Calculated properties

PW91 predicts that W2PtSi5 [P4/mmm] (remark: doubtful: it includes the strain energy of another functional's geometry) has a formation enthalpy of 0.30 eV/atom.
r2SCAN meta-GGA predicts that aluminium niobate (AlNbO4) [P-1] has a V/N of 12.1 Å^3/atom.
DFT (PBEsol) gives cubic perovskite strontium hafnate (remark: without LO-TO splitting) a maximum zone-center phonon frequency (no LO-TO splitting) of 597 cm⁻¹.
DFT (PBEsol) gives TiGeC2 [P3m1] a CBM effective mass of 0.65 m₀.
DFT (PBE) predicts that BaSrHfTiO6 [Pmm2] has an εs of 63.8.
PET-OMat-S (machine-learned potential) predicts that stannite Cu2MnSnS4 [I-42m] has a V/N of 20.6 Å^3/atom.
DFT-LDA predicts that Li7TaO6 [R3] (+4.5% uniaxial strain along [0001]) has a mean ε_trans of -1.195 %.
DFT (PBE) gives BaSrAs [I4/mmm] a calculated electronic band gap of 0.00 eV.